## rock-salt ZnO doped with 4.17 at.% Co (cation basis), 0 GPa, Zn46Co2O48 quasirandom supercell, single configuration
r2SCAN+rVV10 results
mean net Bader charge of Zn: 1.34 e
mean net Bader charge of Co: 1.33 e
mean net Bader charge of O: -1.34 e